We ran CCSD(T)//PBE0-D3(BJ) on the gas-phase reaction MoCp(allyl)(CO)2 + H2 → MoCpH(CO)2 + propene (remark: not checked against measurements; oxidative addition wasn't searched) and found that its H$_{TS}$ − ΣH(separated reactants) at 298 K, one step is 226.6 kJ mol⁻¹.
We ran transition-state theory on r²SCAN+rVV10 on MoO2Cl2 adsorbed on a full inhibitor layer of bis(dimethylamino)dimethylsilane (bound by SiMe2(NMe2)2 → SiC6H17N2* + ½ H2; 1.9 per nm²) on bare Ru(0001) surface (1.57 nm² periodic slab model) (remark: not checked against measurements; it binds more strongly between the inhibitors; the adsorbed precursor is ionized, so this holds only at about one per cell; with estimated vibrations) and found that its Arrhenius activation energy of molecular desorption at 400 °C is 0.97 eV, its log10 of the frequency factor for molecular desorption in s⁻¹ at 400 °C is 16.4, its log10 of the molecular desorption rate constant in s⁻¹ at 250 °C is 7.1, its log10 of the molecular desorption rate constant in s⁻¹ at 400 °C is 9.2 and its log10 of the molecular desorption rate constant in s⁻¹ at 550 °C is 10.5.
We ran LAK ΔSCF on r²SCAN geometries on an Al atom (bonded to 4 O at 1.69 to 1.81 Å; 5.4 Å into the amorphous Al2O3 from the electrode's outer plane) in a stack of W(110)/a-Al$_2$O$_3$/W(110) stack with 6.2 extra O atoms per nm² (remark: atoms' shifts narrowly missed their lab check; one small model of the interface; the stack has a lower, rebuilt form; the oxide's binding energies are probably too high) and found that its Al 2p CEBE (zero at E$_F$, scale calibrated to one measured line) is 75.03 eV.
We ran rev-vdW-DF2 on Ru(acac)(CO)2 adsorbed on Al-terminated RuAl(100) (acac: acetylacetonate) and found that its maximum C-O bond length within the adsorbate is 1.35 Å.
When the reaction Rh(C2H4)2(acac)* + O* → Rh(C2H4)2* + CH3C(O)2CHC(CH3)O* on Rh(211) (acac: acetylacetonate) is calculated with optB88-vdW//rev-vdW-DF2 (remark: this method puts whole depositions too far uphill; a pose with a barely broken bond is lower), the ΔE of reaction with adsorbates at infinite separation is -0.44 eV.
When Cl out-diffusion at Si-terminated NiSi$_2$(111) (Cl areal density 2.0 nm⁻², from the energetically preferred site 2.58–5.16 Å below the surface to that in the top 2.58 Å) is calculated with RPBE on rescaled rev-vdW-DF2 geometries (remark: not checked against measurements; a whole plane shifted sideways, so it may depend on the slab's size), the overall energy barrier without zero-point correction is 0.31 eV.
We ran PBEsol + Boltzmann transport with electron-phonon scattering on TlHg (Pm$\bar{3}$m, no. 221) (remark: the same calculation in r2SCAN missed its lab check on Hall coefficients for a constant mean free path; the phonons aren't converged) and found that its low-field ordinary Hall constant at 295 K (positive if hole-like) is -2.03 ×10⁻¹⁰ m³/C and its μ$_{Hall}$ (T = 295 K, e-ph scattering only) is 6.0 cm² V⁻¹ s⁻¹.
When gaseous GeH2(PMe3) (name: dihydrido(trimethylphosphine)germanium) is calculated with ωB97M-V//ωB97X-D3(BJ) (remark: the ion is at best metastable), the Ge 4p AO contribution to the excess-electron MO (fragmented anion) is 99 % and the root-mean-square (RMS) radius of the attached electron's orbital in the fragmented anion is 2.0 Å.
When the etch step (*Ge)GeCl3 → *GeCl + GeCl2(g) (GeCl2 leaving; once the site has reacted with 2 Cl2) on Cl-terminated Ge(100)-(2×1), one Cl per dimer atom (in-plane supercell area: 1.28 nm2) is calculated with rev-vdW-DF2//r²SCAN+rVV10 (remark: r2SCAN+rVV10 missed its lab check on barriers; includes the strain of a crowded layer), the energy barrier is 0.28 eV and the E$_a$,rev (from the adsorbed products) is 0.52 eV.
We ran ωB97M-V//ωB97X-D3(BJ) on the gas-phase oxidative addition Pt(CH3)2(cod) + HCl → PtH(CH3)2(cod)Cl (cod: 1,5-cyclooctadiene) (remark: this method missed its lab check on transition metals' reaction enthalpies; a species has a lower, rearranged form; the path may end in a higher isomer of the product) and found that its ΔH of reaction at 298 K is -14.1 kJ mol⁻¹, its Gibbs free energy of reaction at 100 °C and 1 bar is 39.6 kJ mol⁻¹, its Gibbs free energy of reaction at 200 °C and 1 bar is 54.2 kJ mol⁻¹, its Gibbs free energy of reaction at 300 °C and 1 bar is 68.9 kJ mol⁻¹ and its Gibbs free energy of reaction at 400 °C and 1 bar is 83.5 kJ mol⁻¹.
We ran r²SCAN+rVV10 on the reaction [C4H10O3Si]H* + RuO4 → [C4H10O3Si]ORuO2(OH)* at a full inhibitor layer of butyltrihydroxysilane (bound by Si(nBu)(OH)3 + NH2* → SiC4H11O3* + NH3; 3.4 per nm²) on NH$_2$/NH-terminated amorphous Si$_3$N$_4$ (4.3 NH$_2$/nm², 4.3 NH/nm²) (1.16 nm² periodic slab model) (remark: one patch of a glass that a learned potential made; the slab has a lower form) and found that its length of the reacting H–O bond in the transition-state structure is 1.16 Å, its length of the reacting C–O bond in the transition-state structure is 2.57 Å and its length of the reacting C–H bond in the transition-state structure is 1.43 Å.
We ran HSE on substitutional Al at the In site with added H near the interface between amorphous Al$_2$O$_3$ and bixbyite In$_2$O$_3$(001) (site in bixbyite In$_2$O$_3$, depth 6.6 Å, origin at interface 1) (remark: one site in one model; its depth differs with its charge; not checked against measurements) and found that its energy gain on capture of a free H atom (positive if bound) without change of the charge state +2 is 3.43 eV and its E$_b$(H) (isolated-atom reference, E$_F$ = E$_V$ of bixbyite In$_2$O$_3$, positive if bound) is 4.81 eV.
We ran DD-RSH-CAM on P$_{\mathrm{Sn}}$ in rutile SnO$_2$ (P4$_2$/mnm, no. 136) and found that its d$_{min}$(P–O), q = +1 is 1.76 Å and its phosphorus displacement from the lattice site in the +1 charge state is 0.00 Å.
When ZrRhGe (Pnma) (r2SCAN structure, axes b < a < c) is calculated with LAK + Boltzmann transport with a constant mean free path (remark: the same calculation in r2SCAN missed its lab check), the ordinary Hall effect (OHE) coefficient in a weak a-axis magnetic field at 295 K (negative for electrons) is -1.53 ×10⁻¹⁰ m³/C, the ordinary R$_H$ (B ∥ b, B → 0, 295 K) is 2.05 ×10⁻¹⁰ m³/C, the ordinary weak-field Hall coefficient at 295 K with the field along the c axis (negative for electron-like carriers) is 1.45 ×10⁻¹⁰ m³/C and the directionally averaged low-field Hall coefficient R$_0$ at T = 295 K is 0.655 ×10⁻¹⁰ m³/C.
We ran r²SCAN+rVV10 on one Ag atom on suspended single-layer 1H-MoS$_2$ with one O substituting for S on the upper side (remark: not checked against measurements) and found that its E$_b$(top→bottom) through the sheet, referenced to the landing site is 6.15 eV and its activation energy for passing through the sheet from below, starting from the landing site is 6.07 eV.
We ran r²SCAN on r²SCAN+rVV10 geometries on a free-standing (100) slab of tetragonal (P42/nmc) ZrO$_2$ with 8 cation layers (indexed in a 3.6 × 3.6 × 5.2 Å basis, double-sided H$_2$O adsorption, 5 per side per 37 Å² cell) (remark: not checked against measurements; some molecules are loosely bound and turn easily; sensitive to the arrangement of H) and found that its absolute difference in E$_{vac}$ between the top and bottom surfaces is 0.01 eV.
When Co-substituted Pbca HfO$_2$ (antipolar orthorhombic), Co/(all cations) = 9.38%, compensating O vacancy site fraction = 4.69% (fully relaxed, single Hf$_{29}$Co$_3$O$_{61}$ SQS) is calculated with r²SCAN+rVV10, the Bader charge of Co (average) is 1.36 e, the Bader charge of Hf (average) is 2.72 e and the Bader charge of O (average) is -1.36 e.
We ran r²SCAN on r²SCAN+rVV10 geometries on a Si atom (bonded to 2 H, and to O and Ir of the surface) of intact adsorbed SiH2 on Ir(111)-(2×2)-O (θ = 1/4, fcc sites) (surface coverage 0.98 nm⁻²) (remark: at best metastable, as a reacted form is lower; a bond of the surface opens) and found that its ground-state q$_{Bader}$(Si) is 2.55 e, its Si Bader charge (core-hole state, incl. hole charge) is 1.60 e and its Bader electrons gained by the adsorbate upon core-hole creation (overestimates the charge transfer) is 1.25.
We ran PBE0-D3(BJ)//ωB97X-D3(BJ) on the gas-phase dissociative electron attachment e⁻ + 4-ClC6H4NH2 → C6H6N⁻ (SMILES Nc1cc[c]cc1) + Cl (parent molecule: 4-chloroaniline) (remark: not checked against measurements) and found that its minimum energy thermochemically required for the reaction at 0 K is 3.37 eV.
When near-interface O vacancy in SiO$_2$/Si(001) (0.2 Å into the Si from interface 2, at a site bonded to 2 Si, Fermi level at the VBM of Si, against O2 molecules) is calculated with r²SCAN (remark: one site in one model; not checked against measurements), the formation energy, charge state +2 is 6.60 eV, the formation energy, charge state +1 is 6.26 eV and the formation energy, charge state 0 is 4.98 eV.
When near-interfacial O_i defect in an a-HfO$_2$/a-InGaZn$_4$O$_7$ stack (a-HfO$_2$ side, 4.3 Å from interface 1, nearest neighbors 2 Hf and 1 O (q = +2), 3 Hf (q = -2)) is calculated with HSE (remark: one site in one model; the glass itself may hold the carrier; not converged with the cell's size; this method missed its lab check; includes rebonding), the configuration-coordinate difference ΔQ between the 0 and -2 charge states is 20.3 amu^½ Å.
We ran PBEsol (partly with r²SCAN force constants) + T-matrix and Boltzmann transport on Ti$_{\mathrm{Si}}$ in Si (neutral point defects, number density 1·10²⁰ cm⁻³) (remark: the same calculation in r2SCAN missed its lab check; from a small supercell, whose images affect the defect strongly) and found that its ⟨τ$_{ph}$-def⁻¹⟩ at 1 THz (IFC perturbation only) is 0.71 ns⁻¹, its ⟨τ$_{ph}$-def⁻¹⟩ at 1.5 THz (IFC perturbation only) is 4.6 ns⁻¹, its ⟨τ$_{ph}$-def⁻¹⟩ at 2 THz (IFC perturbation only) is 28 ns⁻¹, its ⟨τ$_{ph}$-def⁻¹⟩ at 3 THz (IFC perturbation only) is 280 ns⁻¹, its ⟨τ$_{ph}$-def⁻¹⟩ at 4 THz (IFC perturbation only) is 160 ns⁻¹ and its ⟨τ$_{ph}$-def⁻¹⟩ at 6 THz (IFC perturbation only) is 110 ns⁻¹.
When Pca2₁ ZrO$_2$ with 6.25% Ti on the cation sites ((111) epitaxial film, biaxial strain of +2%, alloy modelled by one Zr$_{30}$Ti$_2$O$_{64}$ SQS, spatially uniform switching where the spacer layers turn polar and the polar layers turn into spacers) is calculated with r²SCAN (remark: the same calculation in r2SCAN+rVV10 missed its lab check; real films switch at far lower fields), the intrinsic coercive field for forward switching, from the steepest slope of the energy path is 5.5 MV/cm and the homogeneous-switching coercive field from the path's steepest slope, backward is 5.4 MV/cm.
When (Mg, Si)-codoped w-AlN with Mg on 16.7% and Si on 16.7% of cation sites ((0001)-oriented film at 0% biaxial strain, single Al$_{32}$Mg$_8$Si$_8$N$_{48}$ special quasirandom structure) is calculated with LDA (remark: not checked against measurements), the static k value perpendicular to the c-axis at fixed strain is 8.41 and the static k value along c at fixed strain is 9.78.